Relaxed structures from a DFT study of Ni on Si's site at the Frank partial of vacancy type in Si (Fd-3m)

They can include metastable forms and reference structures, such as a clean host or a free molecule. Learned potentials proposed many of the starting structures, and made any amorphous part.

The defect in the dipole's cell (NiSi615, charge +2), relaxed in r2SCAN:
616
Lattice="21.269 -20.057 -2.2998 19.0102 20.057 1.6686 0 0 15.3992" pbc="T T T"
Si 34.02 -6.067 -0.561
Si 34.032 -3.673 -0.569
Si 36.259 -2.798 -0.589
Si 36.289 -0.405 -0.607
Si 31.848 -7.078 -0.529
Si 29.633 -3.259 -0.531
Si 22.969 -13.387 -0.353
Si 23.005 -11.033 -0.363
Si 29.695 -10.613 -0.438
Si 25.235 -10.166 -0.393
Si 25.274 -7.805 -0.397
Si 20.738 -7.286 -0.362
Si 27.466 -6.816 -0.43
Si 20.742 -4.976 -0.365
Si 27.511 -4.439 -0.411
Si 16.355 -4.159 -0.356
Si 22.949 -4.198 -0.376
Si 22.846 -1.912 -0.357
Si 18.401 -17.277 -0.312
Si 20.678 -16.524 -0.328
Si 20.711 -14.173 -0.328
Si 16.165 -13.315 -0.284
Si 16.185 -10.95 -0.284
Si 18.469 -10.333 -0.323
Si 18.495 -8.012 -0.338
Si 14.019 -6.869 -0.291
Si 14.043 -4.535 -0.334
Si 24.968 -1.054 -0.338
Si 11.75 -9.7 -0.183
Si 11.725 -7.312 -0.156
Si 24.932 1.209 -0.21
Si 7.343 -6.046 -0.074
Si 7.377 -3.63 -0.033
Si 9.65 -2.884 -0.041
Si 0.532 0.392 0.04
Si 2.787 -0.378 0.057
Si 7.296 0.437 0.142
Si 27.208 1.455 0.056
Si 9.539 -0.351 0.252
Si 30.751 0.355 1.207
Si 13.206 -1.365 1.26
Si 32.972 -0.449 1.294
Si 39.671 -0.381 1.333
Si 37.423 0.395 1.327
Si 30.718 -6.37 1.413
Si 30.755 -3.955 1.399
Si 32.909 -2.89 1.361
Si 15.489 -1.138 1.406
Si 30.595 2.921 1.41
Si 32.863 3.663 1.402
Si 32.899 6.086 1.431
Si 26.343 -13.265 1.544
Si 26.373 -10.889 1.529
Si 28.557 -9.899 1.492
Si 28.599 -7.511 1.486
Si 24.113 -7.14 1.535
Si 24.124 -4.81 1.543
Si 26.311 -3.858 1.522
Si 19.65 -1.916 1.521
Si 15.473 1.128 1.5
Si 28.538 7.378 1.506
Si 28.509 9.763 1.532
Si 21.823 -17.288 1.598
Si 24.087 -16.493 1.583
Si 17.292 -14.122 1.635
Si 24.111 -14.13 1.571
Si 19.57 -13.422 1.604
Si 19.603 -11.083 1.598
Si 21.858 -10.317 1.568
Si 15.097 -10.087 1.649
Si 21.886 -7.983 1.561
Si 15.101 -7.742 1.629
Si 17.393 -7.236 1.59
Si 17.422 -4.938 1.572
Si 19.644 -4.221 1.561
Si 12.968 -3.648 1.591
Si 26.106 -1.558 1.624
Si 21.801 -1.14 1.564
Si 21.751 1.162 1.634
Si 17.59 1.948 1.559
Si 23.931 4.208 1.642
Si 26.226 4.61 1.645
Si 26.247 6.94 1.613
Si 21.764 8.052 1.649
Si 24.059 10.996 1.618
Si 24.076 13.356 1.633
Si 12.821 -10.633 1.726
Si 23.894 1.934 1.711
Si 17.346 4.222 1.67
Si 12.762 4.408 1.738
Si 19.537 5.01 1.659
Si 19.53 7.318 1.672
Si 14.974 7.798 1.717
Si 15.005 10.158 1.726
Si 21.779 10.371 1.653
Si 17.229 11.042 1.695
Si 17.259 13.394 1.7
Si 19.513 14.19 1.676
Si 19.539 16.54 1.687
Si 21.812 17.296 1.675
Si 8.403 -6.982 1.835
Si 10.651 -6.358 1.795
Si 10.66 -3.94 1.84
Si 12.786 6.786 1.758
Si 10.548 10.577 1.783
Si 3.954 -3.543 1.924
Si 6.229 -2.8 1.911
Si 10.68 3.135 1.937
Si 6.205 3.653 1.944
Si 6.216 6.046 1.917
Si 8.398 7.04 1.885
Si 6.171 -0.388 2.042
Si 27.705 0.146 2.03
Si 3.924 0.406 1.998
Si 3.965 2.798 1.958
Si 10.574 0.67 2.233
Si 29.688 -0.694 3.042
Si 12.637 -0.114 3.13
Si 36.294 -0.401 3.247
Si 34.066 0.405 3.229
Si 31.857 -7.088 3.33
Si 34.024 -6.066 3.291
Si 34.04 -3.67 3.284
Si 29.575 -3.17 3.28
Si 36.264 -2.795 3.264
Si 33.999 2.822 3.314
Si 36.269 3.571 3.292
Si 29.698 -10.617 3.408
Si 27.461 -6.813 3.416
Si 27.495 -4.435 3.428
Si 16.48 -1.899 3.354
Si 18.628 -1.134 3.443
Si 14.269 1.583 3.431
Si 29.599 3.995 3.367
Si 29.605 6.416 3.407
Si 31.849 7.035 3.37
Si 18.391 -17.28 3.549
Si 20.671 -16.528 3.529
Si 20.707 -14.178 3.527
Si 22.966 -13.391 3.5
Si 23.002 -11.038 3.49
Si 18.461 -10.342 3.528
Si 25.233 -10.171 3.459
Si 18.484 -8.022 3.514
Si 25.271 -7.811 3.454
Si 20.724 -7.3 3.489
Si 20.725 -4.992 3.486
Si 14.035 -4.541 3.518
Si 16.344 -4.167 3.497
Si 22.925 -4.215 3.471
Si 22.762 -1.934 3.511
Si 24.866 -1.101 3.525
Si 18.569 1.167 3.502
Si 20.71 1.945 3.549
Si 25.151 7.806 3.536
Si 25.153 10.146 3.535
Si 27.43 10.688 3.473
Si 16.157 -13.321 3.568
Si 16.178 -10.958 3.568
Si 14.012 -6.876 3.56
Si 27.295 3.716 3.569
Si 13.966 3.859 3.636
Si 20.636 4.25 3.574
Si 16.149 4.812 3.606
Si 22.845 4.979 3.562
Si 16.144 7.141 3.632
Si 22.868 7.278 3.567
Si 18.365 7.998 3.603
Si 18.382 10.331 3.613
Si 20.633 11.107 3.585
Si 20.66 13.446 3.596
Si 16.116 14.131 3.631
Si 22.937 14.153 3.567
Si 16.135 16.495 3.634
Si 18.389 17.3 3.618
Si 11.745 -9.706 3.669
Si 11.72 -7.317 3.696
Si 24.843 1.164 3.675
Si 11.649 7.476 3.698
Si 11.688 9.865 3.701
Si 13.864 10.873 3.659
Si 13.893 13.25 3.66
Si 7.345 -6.046 3.778
Si 7.379 -3.63 3.818
Si 9.653 -2.884 3.81
Si 9.542 6.309 3.807
Si 2.781 -0.379 3.917
Si 0.522 0.393 3.907
Si 27.111 1.425 3.879
Si 7.346 2.871 3.871
Si 9.532 3.88 3.856
Si 7.299 0.437 3.988
Si 9.542 -0.351 4.098
Si 30.698 0.373 5.003
Si 13.207 -1.365 5.113
Si 32.921 -0.439 5.11
Si 30.704 -6.342 5.243
Si 30.72 -3.911 5.207
Si 32.888 -2.878 5.196
Si 39.644 -0.38 5.202
Si 37.379 0.392 5.204
Si 28.56 -9.903 5.336
Si 28.603 -7.517 5.322
Si 15.489 -1.138 5.268
Si 30.58 2.919 5.255
Si 32.849 3.66 5.251
Si 32.891 6.08 5.281
Si 21.827 -17.289 5.448
Si 24.089 -16.493 5.433
Si 24.113 -14.131 5.421
Si 26.344 -13.266 5.394
Si 26.375 -10.89 5.378
Si 21.851 -10.324 5.419
Si 21.877 -7.991 5.411
Si 17.384 -7.244 5.442
Si 24.105 -7.147 5.383
Si 17.413 -4.946 5.425
Si 24.11 -4.819 5.387
Si 19.632 -4.228 5.413
Si 26.297 -3.868 5.366
Si 12.967 -3.649 5.443
Si 19.619 -1.922 5.387
Si 26.065 -1.572 5.448
Si 21.76 -1.144 5.436
Si 15.469 1.126 5.37
Si 17.583 1.948 5.443
Si 28.53 7.369 5.352
Si 28.505 9.757 5.382
Si 17.273 -14.134 5.489
Si 19.556 -13.432 5.457
Si 19.593 -11.092 5.45
Si 15.088 -10.096 5.5
Si 15.093 -7.751 5.481
Si 21.691 1.158 5.495
Si 17.344 4.223 5.519
Si 23.913 4.21 5.486
Si 26.207 4.622 5.47
Si 19.534 5.011 5.5
Si 26.235 6.949 5.455
Si 19.528 7.318 5.521
Si 21.762 8.051 5.496
Si 21.779 10.37 5.502
Si 17.229 11.042 5.547
Si 24.057 11.002 5.467
Si 24.075 13.36 5.483
Si 19.512 14.191 5.528
Si 19.537 16.541 5.542
Si 21.811 17.296 5.528
Si 12.813 -10.643 5.577
Si 10.649 -6.363 5.647
Si 23.822 1.938 5.568
Si 12.762 4.407 5.589
Si 12.786 6.786 5.61
Si 14.974 7.798 5.567
Si 15.005 10.159 5.579
Si 10.552 10.57 5.638
Si 17.258 13.395 5.554
Si 8.403 -6.989 5.687
Si 10.659 -3.943 5.692
Si 8.399 7.038 5.732
Si 3.956 -3.544 5.775
Si 6.231 -2.799 5.76
Si 27.647 0.145 5.841
Si 3.932 0.407 5.847
Si 3.967 2.799 5.807
Si 10.68 3.135 5.787
Si 6.206 3.654 5.793
Si 6.216 6.047 5.766
Si 6.177 -0.388 5.889
Si 10.568 0.67 6.08
Si 29.623 -0.698 6.829
Si 12.625 -0.117 6.981
Si 34.009 -6.056 7.141
Si 34.008 -3.659 7.13
Si 29.563 -3.163 7.116
Si 36.238 -2.794 7.118
Si 36.202 -0.4 7.125
Si 33.921 0.392 7.114
Si 36.24 3.557 7.149
Si 31.833 -7.056 7.177
Si 16.482 -1.898 7.22
Si 33.954 2.81 7.175
Si 29.571 3.988 7.211
Si 31.836 7.023 7.221
Si 22.967 -13.39 7.349
Si 23.002 -11.038 7.34
Si 29.696 -10.612 7.258
Si 25.233 -10.171 7.308
Si 25.27 -7.812 7.299
Si 20.718 -7.306 7.34
Si 27.466 -6.831 7.253
Si 20.718 -4.998 7.336
Si 27.507 -4.46 7.251
Si 22.918 -4.224 7.318
Si 18.63 -1.13 7.316
Si 24.851 -1.11 7.347
Si 14.248 1.582 7.286
Si 29.59 6.407 7.259
Si 27.427 10.677 7.326
Si 18.391 -17.282 7.393
Si 20.672 -16.528 7.375
Si 20.707 -14.178 7.375
Si 16.132 -13.339 7.421
Si 16.163 -10.974 7.419
Si 18.449 -10.351 7.38
Si 18.476 -8.031 7.365
Si 14.009 -6.88 7.412
Si 14.037 -4.544 7.371
Si 16.347 -4.166 7.353
Si 22.751 -1.945 7.367
Si 18.593 1.17 7.381
Si 20.741 1.952 7.444
Si 27.26 3.771 7.405
Si 20.62 4.254 7.421
Si 22.823 4.979 7.404
Si 22.861 7.278 7.418
Si 25.139 7.811 7.38
Si 25.147 10.148 7.383
Si 20.635 11.106 7.435
Si 20.662 13.445 7.445
Si 22.939 14.151 7.419
Si 11.737 -9.717 7.52
Si 11.717 -7.325 7.548
Si 24.765 1.153 7.525
Si 13.967 3.861 7.487
Si 16.153 4.815 7.459
Si 16.144 7.142 7.483
Si 18.366 7.997 7.454
Si 18.384 10.33 7.464
Si 13.862 10.876 7.512
Si 13.889 13.254 7.515
Si 16.112 14.134 7.486
Si 16.128 16.499 7.492
Si 18.384 17.3 7.475
Si 7.344 -6.047 7.626
Si 27.017 1.49 7.627
Si 11.649 7.477 7.551
Si 11.686 9.867 7.558
Si 7.378 -3.631 7.667
Si 9.652 -2.885 7.659
Si 7.346 2.872 7.721
Si 9.532 3.881 7.706
Si 9.542 6.31 7.657
Si 2.788 -0.38 7.763
Si 0.532 0.392 7.752
Si 7.299 0.438 7.838
Si 9.541 -0.351 7.949
Si 30.393 0.364 8.918
Si 13.195 -1.366 8.965
Si 32.741 -0.47 9.025
Si 39.651 -0.382 9.035
Si 37.388 0.39 9.029
Si 30.683 -6.325 9.106
Si 30.677 -3.881 9.081
Si 32.854 -2.896 9.063
Si 15.476 -1.137 9.121
Si 30.492 2.887 9.12
Si 32.793 3.633 9.113
Si 32.857 6.053 9.136
Si 26.345 -13.267 9.243
Si 26.374 -10.891 9.227
Si 28.557 -9.901 9.188
Si 28.592 -7.514 9.178
Si 24.109 -7.149 9.234
Si 24.116 -4.82 9.23
Si 26.317 -3.934 9.197
Si 26.201 -1.641 9.152
Si 15.454 1.128 9.219
Si 28.513 7.345 9.211
Si 28.5 9.74 9.237
Si 21.827 -17.289 9.294
Si 24.09 -16.494 9.281
Si 17.279 -14.131 9.333
Si 24.113 -14.132 9.27
Si 19.56 -13.428 9.303
Si 19.598 -11.087 9.298
Si 21.853 -10.32 9.269
Si 21.883 -7.986 9.259
Si 15.082 -7.77 9.332
Si 17.379 -7.25 9.293
Si 17.419 -4.948 9.279
Si 19.645 -4.221 9.268
Si 12.964 -3.65 9.292
Si 19.645 -1.915 9.254
Si 21.791 -1.121 9.296
Si 17.564 1.951 9.293
Si 23.894 4.194 9.316
Si 26.168 4.647 9.32
Si 26.215 6.966 9.304
Si 21.762 8.053 9.349
Si 24.058 10.997 9.321
Si 24.076 13.356 9.334
Si 12.776 -10.694 9.426
Si 15.061 -10.125 9.35
Si 27.739 0.13 9.436
Si 21.776 1.176 9.387
Si 17.348 4.227 9.374
Si 12.763 4.406 9.439
Si 19.542 5.013 9.36
Si 19.528 7.319 9.374
Si 14.975 7.798 9.417
Si 15.006 10.158 9.427
Si 21.779 10.371 9.353
Si 17.231 11.041 9.396
Si 17.26 13.393 9.402
Si 19.514 14.189 9.377
Si 19.54 16.539 9.391
Si 21.813 17.295 9.377
Si 8.401 -6.988 9.535
Si 10.648 -6.363 9.495
Si 10.657 -3.944 9.541
Si 23.947 1.911 9.517
Si 12.787 6.783 9.46
Si 10.542 10.589 9.487
Si 3.957 -3.545 9.625
Si 6.231 -2.8 9.61
Si 10.679 3.136 9.637
Si 6.208 3.654 9.643
Si 6.217 6.047 9.616
Si 8.399 7.041 9.583
Si 6.178 -0.388 9.739
Si 3.934 0.407 9.695
Si 3.969 2.798 9.656
Si 10.564 0.672 9.931
Si 12.618 -0.117 10.833
Si 36.229 -0.405 10.934
Si 33.961 0.394 10.917
Si 31.842 -7.075 11.012
Si 34.014 -6.064 10.986
Si 34.019 -3.669 10.977
Si 29.522 -3.16 11.026
Si 36.246 -2.798 10.958
Si 33.963 2.811 11.011
Si 36.246 3.56 10.99
Si 29.695 -10.613 11.108
Si 27.459 -6.835 11.116
Si 27.486 -4.465 11.128
Si 16.475 -1.899 11.065
Si 25.154 -0.909 11.12
Si 29.389 -0.651 11.087
Si 14.241 1.582 11.139
Si 29.368 3.783 11.09
Si 29.487 6.282 11.117
Si 31.758 6.946 11.072
Si 18.395 -17.281 11.236
Si 20.674 -16.528 11.221
Si 20.709 -14.178 11.222
Si 22.968 -13.392 11.197
Si 23.003 -11.04 11.188
Si 18.473 -10.319 11.225
Si 25.233 -10.176 11.158
Si 18.513 -7.99 11.211
Si 25.268 -7.818 11.152
Si 20.764 -7.242 11.187
Si 20.796 -4.913 11.183
Si 14.034 -4.544 11.217
Si 16.344 -4.167 11.199
Si 23.022 -4.088 11.169
Si 22.957 -1.756 11.191
Si 18.621 -1.129 11.161
Si 18.579 1.169 11.221
Si 26.979 3.521 11.231
Si 25.143 7.805 11.246
Si 25.15 10.145 11.24
Si 27.427 10.681 11.173
Si 16.151 -13.318 11.262
Si 16.184 -10.95 11.265
Si 14.009 -6.88 11.259
Si 25.46 1.561 11.317
Si 20.724 1.948 11.281
Si 13.965 3.862 11.339
Si 20.642 4.254 11.279
Si 16.151 4.816 11.31
Si 22.854 4.977 11.263
Si 16.144 7.143 11.334
Si 22.862 7.276 11.269
Si 18.366 7.998 11.306
Si 18.384 10.331 11.314
Si 20.635 11.106 11.286
Si 20.663 13.444 11.295
Si 16.111 14.132 11.33
Si 22.939 14.15 11.269
Si 16.126 16.496 11.332
Si 18.383 17.299 11.318
Si 11.738 -9.716 11.365
Si 11.717 -7.325 11.393
Si 11.649 7.478 11.396
Si 11.686 9.867 11.397
Si 13.861 10.876 11.357
Si 13.887 13.254 11.356
Si 7.344 -6.047 11.476
Si 7.378 -3.631 11.517
Si 9.651 -2.884 11.509
Si 9.541 6.311 11.506
Si 2.789 -0.379 11.608
Ni 27.219 0.004 11.62
Si 0.533 0.391 11.592
Si 7.346 2.872 11.571
Si 9.531 3.882 11.556
Si 7.298 0.438 11.689
Si 9.538 -0.351 11.799
Si 13.191 -1.367 12.814
Si 30.708 -6.361 12.942
Si 30.726 -3.938 12.912
Si 32.89 -2.897 12.907
Si 32.931 -0.461 12.861
Si 39.655 -0.381 12.875
Si 30.696 0.379 12.855
Si 37.395 0.391 12.861
Si 32.824 3.653 12.946
Si 28.558 -9.902 13.04
Si 28.597 -7.514 13.034
Si 15.472 -1.138 12.967
Si 30.54 2.901 12.986
Si 32.879 6.073 12.978
Si 21.827 -17.288 13.143
Si 24.09 -16.494 13.131
Si 24.114 -14.131 13.119
Si 19.566 -13.422 13.149
Si 26.345 -13.267 13.093
Si 19.603 -11.08 13.145
Si 26.375 -10.892 13.079
Si 21.858 -10.313 13.115
Si 21.89 -7.976 13.108
Si 17.402 -7.226 13.138
Si 24.116 -7.135 13.08
Si 17.438 -4.928 13.119
Si 24.133 -4.801 13.093
Si 19.665 -4.206 13.107
Si 26.326 -3.878 13.072
Si 12.963 -3.651 13.141
Si 19.689 -1.902 13.067
Si 26.177 -1.575 13.129
Si 21.849 -1.112 13.117
Si 15.453 1.126 13.067
Si 17.564 1.95 13.138
Si 28.519 7.351 13.054
Si 28.5 9.745 13.078
Si 17.285 -14.123 13.179
Si 15.101 -10.081 13.198
Si 15.108 -7.736 13.177
Si 21.865 1.184 13.152
Si 24.052 1.935 13.168
Si 17.35 4.226 13.221
Si 23.9 4.214 13.21
Si 26.186 4.594 13.188
Si 19.545 5.013 13.208
Si 26.235 6.926 13.156
Si 19.529 7.319 13.225
Si 21.764 8.05 13.2
Si 21.78 10.369 13.204
Si 17.229 11.042 13.245
Si 24.059 10.997 13.173
Si 17.259 13.394 13.249
Si 24.076 13.356 13.185
Si 19.513 14.19 13.226
Si 19.538 16.539 13.237
Si 21.813 17.295 13.225
Si 12.825 -10.629 13.274
Si 10.648 -6.364 13.343
Si 12.76 4.41 13.289
Si 12.785 6.787 13.308
Si 14.973 7.8 13.267
Si 15.004 10.16 13.275
Si 10.546 10.578 13.328
Si 8.401 -6.989 13.383
Si 10.656 -3.945 13.39
Si 8.398 7.041 13.433
Si 3.956 -3.544 13.473
Si 6.23 -2.799 13.459
Si 3.933 0.407 13.544
Si 3.968 2.799 13.506
Si 10.678 3.137 13.487
Si 6.207 3.654 13.493
Si 6.217 6.047 13.466
Si 6.177 -0.388 13.589
Si 27.898 0.032 13.756
Si 10.561 0.672 13.781
Si 29.79 -0.832 14.744
Si 12.616 -0.118 14.682
Si 34.053 0.4 14.78
Si 36.26 3.568 14.835
Si 16.498 -1.892 14.899
Si 33.984 2.818 14.855
Si 29.601 4.015 14.932
Si 31.853 7.039 14.92
Si 18.652 -1.128 14.983
Si 18.632 1.173 15.035
Si 14.239 1.582 14.985
Si 29.609 6.428 14.96
Si 27.428 10.679 15.021
Si 20.791 1.95 15.074
Si 27.299 3.746 15.118
Si 20.632 4.25 15.131
Si 22.833 4.979 15.133
Si 22.868 7.277 15.12
Si 25.153 7.79 15.09
Si 25.153 10.134 15.086
Si 20.635 11.106 15.134
Si 20.662 13.445 15.144
Si 22.938 14.152 15.118
Si 13.966 3.862 15.186
Si 16.152 4.817 15.157
Si 16.143 7.144 15.182
Si 11.648 7.479 15.247
Si 18.365 7.999 15.154
Si 11.685 9.868 15.248
Si 18.383 10.331 15.163
Si 13.862 10.875 15.208
Si 13.889 13.252 15.206
Si 16.112 14.132 15.179
Si 16.129 16.496 15.179
Si 18.385 17.299 15.166
Si 7.345 2.871 15.421
Si 9.531 3.882 15.406
Si 9.54 6.311 15.357
